Simulation summary

We ran SevenNet-l3i5 (machine-learned potential) on Zr₅ScN₆ (space group C2/m) and found that its G_H is 125.0 GPa, its Young's modulus (Voigt–Reuss–Hill average) is 318.8 GPa, its Poisson's ratio from the Hill-averaged bulk and shear moduli is 0.275, its longitudinal wave velocity of the polycrystalline aggregate is 7.777 km/s, its polycrystalline shear wave velocity is 4.331 km/s and its elastic Debye temperature θ_D is 624.5 K. We ran SevenNet-0 (machine-learned potential) on GaAlS₃ (space group Cc) and found that its G_H is 14.94 GPa, its Young's modulus (Voigt–Reuss–Hill average) is 37.89 GPa, its ω_max(Γ) of the simulation cell is 454.6 1/cm, its ΔE_mix vs. I41md Ga₂S₃ and I41md Al₂S₃ is 1.464 meV per atom, its Poisson's ratio from the Hill-averaged bulk and shear moduli is 0.268 and its longitudinal wave velocity of the polycrystalline aggregate is 4.305 km/s. We ran PET-OMat-S (machine-learned potential) on VZr₄N₄ (space group I4/m) and found that its G_H is 90.24 GPa, its Young's modulus (Voigt–Reuss–Hill average) is 230.8 GPa, its C11 is 280.6 GPa, its C12 is 139.0 GPa, its C13 is 87.28 GPa and its C33 is 380.3 GPa. When NaLi3Mn2Br4Cl4 (space group Pm) is calculated with DFT-PBEsol, the G_H is 12.98 GPa, the Young's modulus (Voigt–Reuss–Hill average) is 32.53 GPa, the ω_max(Γ) of the simulation cell is 313.8 1/cm, the maximum atom-resolved spin moment is 4.444 μ_B, the ΔE_mix vs. Pmm2 Li₂MnBr₂Cl₂ and Pmm2 Na₂MnBr₂Cl₂ is -0.430 meV per atom and the Poisson's ratio from the Hill-averaged bulk and shear moduli is 0.253. We ran DFT-PBEsol on ordered Sn₀.₂₅Ge₀.₇₅Se₀.₇₅Te₀.₂₅ (space group Cm) and found that its G_H is 25.32 GPa, its Young's modulus (Voigt–Reuss–Hill average) is 64.16 GPa, its Poisson's ratio from the Hill-averaged bulk and shear moduli is 0.267, its longitudinal wave velocity of the polycrystalline aggregate is 3.629 km/s and its polycrystalline shear wave velocity is 2.046 km/s. We ran EAM (force field) on CuPt₅W₄ (space group P4/mmm) and found that its G_H is 31.92 GPa, its Young's modulus (Voigt–Reuss–Hill average) is 90.29 GPa, its C11 is 265.3 GPa, its C12 is 98.91 GPa, its C13 is 159.2 GPa and its C33 is 217.9 GPa. When Al2TaNbO8 (space group Cm) is calculated with SevenNet-l3i5 (machine-learned potential), the G_H is 71.75 GPa, the Young's modulus (Voigt–Reuss–Hill average) is 189.5 GPa and the Poisson's ratio from the Hill-averaged bulk and shear moduli is 0.321. When Zn₂SnRb₂Te₄ (space group C2/m) is calculated with PET-MAD-S 1.6 (machine-learned potential), the G_H is 12.94 GPa, the Young's modulus (Voigt–Reuss–Hill average) is 32.16 GPa, the Poisson's ratio from the Hill-averaged bulk and shear moduli is 0.243, the longitudinal wave velocity of the polycrystalline aggregate is 2.756 km/s, the polycrystalline shear wave velocity is 1.606 km/s and the elastic Debye temperature θ_D is 163.3 K.